Computed values

Task: estimate the PET-MAD-S 1.6 (machine-learned potential) result for a TiNb₅Mo₆(001) slab (Immm) (film 13.5 angstroms in thickness).
Answer: surface energy 2.58 J/m2

Q: What does DFT (r2SCAN) give for substitutional Ni on the Pt site in Sc₄RhPt₂Pd (R3̄m) (1-in-8 replacement)?
A: The substitution energy is 1.80 eV.